DFT results

When Ti<sub>3</sub>IrO (Pnma) is calculated with r2SCAN, the total magnetic moment per atom is 0.0 μB per atom.
We ran r2SCAN on Mg2Ni21B6 (Fm-3m) (remark: the magnetic order is undecided) and found that its total magnetic moment per atom is 0.0 μB per atom.